| Formula | Space group | System | measured | Method | Remark | Result |
|---|---|---|---|---|---|---|
| manganese cobalt germanide (Mn<sub>2</sub>CoGe) | P4/mmm, No. 123 | - | - | r2SCAN+SOC | - | orbital contribution to the Mn magnetic moment with spins oriented along the c axis 0.013 Bohr magnetons; orbital moment of Mn for a-axis magnetisation 0.015 Bohr magnetons |
| intermetallic EuAuCd | Pnma, No. 62 | - | - | r2SCAN | - | electric field gradient (EFG) V<sub>zz</sub> at gold nuclei 21.4 ×10²¹ V/m²; gold electric field gradient (EFG) asymmetry parameter 0.74 |
| Be<sub>2</sub>Si<sub>2</sub>As<sub>3</sub>P | C2, No. 5 | Mn substitutional on Be, at the chemical potential limit most favorable to the defect | - | r2SCAN with HSE06 band edges | further charges may be stable | formation energy (charge +2, Fermi level at VBM) 1.21 eV; formation energy (charge +1, Fermi level at VBM) 0.68 eV; formation energy (charge 0, Fermi level at VBM) 0.66 eV |
| intermetallic Y<sub>5</sub>IrPd<sub>2</sub> | Pbam, No. 55 | - | - | r2SCAN | - | electric field gradient (EFG) V<sub>zz</sub> at iridium nuclei -25.6 ×10²¹ V/m²; iridium electric field gradient (EFG) asymmetry parameter 0.18; magnitude of the Ir quadrupole coupling constant 505 MHz; highest Ir NQR frequency 254 MHz |
| intermetallic Ca<sub>2</sub>AuAl | Amm2, No. 38 | 197Au Mössbauer parameters | - | r2SCAN | - | electric quadrupole splitting at the gold nucleus -2.58 mm/s; electric field gradient (EFG) V<sub>zz</sub> at gold nuclei -22.8 ×10²¹ V/m²; gold electric field gradient (EFG) asymmetry parameter 0.64 |
| α-Zn<sub>2</sub>V<sub>2</sub>O<sub>7</sub> | - | Pm substitutional on Zn | - | r2SCAN with HSE06 band edges | further charges may be stable | classical barrier ΔE<sub>b</sub> for non-radiative hole capture in the 0 charge state 1.53 eV |
| intermetallic SrIrPtGa<sub>2</sub> | P4/nmm, No. 129 | 193Ir Mössbauer parameters | - | r2SCAN | - | electric quadrupole splitting at the iridium nucleus 3.90 mm/s; electric field gradient (EFG) V<sub>zz</sub> at iridium nuclei 25.3 ×10²¹ V/m²; iridium electric field gradient (EFG) asymmetry parameter 0.00 |
| AtCl3 | Cmc21 | - | - | r2SCAN+rVV10 | - | per-axis rms displacement of At atoms from equilibrium at 298 K 0.150 Å; per-axis rms displacement of Cl atoms from equilibrium at 298 K 0.195 Å |
| Sc2PtAu | Amm2 | 197Au Mössbauer spectrum | - | r2SCAN | - | electric quadrupole splitting at the gold nucleus 2.40 mm/s; electric field gradient (EFG) V<sub>zz</sub> at gold nuclei 20.7 ×10²¹ V/m²; gold electric field gradient (EFG) asymmetry parameter 0.77 |
| Mo<sub>2</sub>SeS<sub>3</sub> | P3m1, No. 156 | - | - | r2SCAN+SOC | The undoped crystal's own electrons and holes change the coefficient by 10 μV/K or more up to 10¹⁹ per cm³ at 900 K, and the second set's often at heavier doping and lower temperature too. Those values hang on the gap, and on giving electrons and holes the same relaxation time. r2SCAN usually makes a gap too narrow. HSE06 gives these bands a gap of 1.16 eV | intrinsic Seebeck coefficient along the c axis at 900 K -2 μV K⁻¹ |
| aluminum vanadium oxide (AlV<sub>3</sub>O<sub>9</sub>) | C2/c, No. 15 | Mn substitutional on vanadium, Wyckoff 4e, fractional coordinates (0, 0.49, 0.25), defect formation energy minimized over allowed chemical potentials | - | r2SCAN with HSE06 band edges | further charges may be stable | formation energy ΔE<sub>f</sub> with the Fermi level at the center of the bandgap 1.88 eV |
| indium chromium vanadium oxide (In<sub>2</sub>CrVO<sub>6</sub>) | R3, No. 146 | - | - | r2SCAN+U | - | r.m.s. amplitude of thermal vibration of In along the c-axis at T = 298 K 0.070 Å; rms thermal displacement of In atoms normal to the c axis at 298 K 0.062 Å; r.m.s. amplitude of thermal vibration of Cr along the c-axis at T = 298 K 0.060 Å; rms thermal displacement of Cr atoms normal to the c axis at 298 K 0.057 Å; r.m.s. amplitude of thermal vibration of V along the c-axis at T = 298 K 0.063 Å; rms thermal displacement of V atoms normal to the c axis at 298 K 0.059 Å |
| BaYAuSi3 | Fmmm | 197Au Mössbauer spectrum | - | r2SCAN | - | electric quadrupole splitting at the gold nucleus 2.20 mm/s; electric field gradient (EFG) V<sub>zz</sub> at gold nuclei 20.6 ×10²¹ V/m²; gold electric field gradient (EFG) asymmetry parameter 0.16 |
| LaYRu4 | R3m | - | - | r2SCAN+SOC | - | magnetic anisotropy energy density 0.59 MJ/m³; magnetocrystalline anisotropy (MCA) 0.14 meV per magnetic atom |
| calcium cobalt ruthenium oxide (Ca<sub>2</sub>CoRuO<sub>6</sub>) | P-1, No. 2 | - | - | r2SCAN+U | - | average Ca Bader charge 1.62 e; average Co Bader charge 1.76 e; average Ru Bader charge 2.12 e; average O Bader charge -1.18 e |
| manganese iron silicide (Mn<sub>2</sub>FeSi) | I4/mmm, No. 139 | - | - | r2SCAN+SOC | - | orbital contribution to the Fe magnetic moment with spins oriented along the c axis 0.024 Bohr magnetons; orbital contribution to the Si magnetic moment with spins oriented along the c axis 0.002 Bohr magnetons; orbital moment of Fe for a-axis magnetisation 0.030 Bohr magnetons; orbital moment of Si for a-axis magnetisation 0.000 Bohr magnetons |
| CaGe<sub>4</sub>O<sub>9</sub> | C2, No. 5 | Ge on the Ca site | - | r2SCAN with HSE06 band edges | - | trap level E<sub>t</sub> − E<sub>v</sub> (+2/0) 1.90 eV; trap depth E<sub>c</sub> − E<sub>t</sub> (+2/0) 3.27 eV |
| Mn<sub>2</sub>FeGeC | C2/m, No. 12 | - | - | r2SCAN+SOC | - | orbital magnetic moment of manganese with spins along [−0.06 0 1] 0.011 Bohr magnetons; orbital magnetic moment of iron with spins along [−0.06 0 1] 0.058 Bohr magnetons; Mn orbital magnetic moment (spin quantization axis along b) 0.011 Bohr magnetons; Fe orbital magnetic moment (spin quantization axis along b) 0.035 Bohr magnetons |
| barium gold germanide (Ba<sub>2</sub>Au<sub>6</sub>Ge) | P-3m1, No. 164 | - | - | r2SCAN | - | magnitude of the Au quadrupole coupling constant 166 MHz; highest Au NQR frequency 92.0 MHz |
| potassium dysprosium uranium selenide K2Dy2USe6 | C2/m, monoclinic | - | - | r2SCAN+rVV10 | - | magnitude of the U spin magnetic moment with spin-orbit coupling, excluding 4f moments 1.86 Bohr magnetons |
| silver gold fluoride (Ag<sub>3</sub>AuF<sub>6</sub>) | P2<sub>1</sub>/c, No. 14 | 197Au Mössbauer parameters | - | r2SCAN | - | electric quadrupole splitting at the gold nucleus -2.69 mm/s; electric field gradient (EFG) V<sub>zz</sub> at gold nuclei -25.3 ×10²¹ V/m²; gold electric field gradient (EFG) asymmetry parameter 0.08 |
| film of cesium lead bromide (110) (Pm-3m) on boron subphosphide (10-11) (R-3m) | - | - | - | r2SCAN+rVV10 with HSE06 band edges | this method missed its lab check | valence band offset ΔE<sub>v</sub> (positive if lower in B<sub>6</sub>P) 0.06 eV; conduction band offset ΔE<sub>c</sub> (positive if lower in B<sub>6</sub>P) -2.35 eV |
| hcp Tb | P63/mmc | - | ordered moment 9.5 μB (hcp, for Tb, neutron diffraction) | PBE0 | 4f moments left out | spin magnetic moment of Tb 0.39 Bohr magnetons |
| intermetallic Tb<sub>4</sub>IrIn | F-43m, No. 216 | - | - | r2SCAN | - | electric field gradient (EFG) V<sub>zz</sub> at iridium nuclei 28.5 ×10²¹ V/m²; iridium electric field gradient (EFG) asymmetry parameter 0.00; magnitude of the Ir quadrupole coupling constant 562 MHz; highest Ir NQR frequency 281 MHz |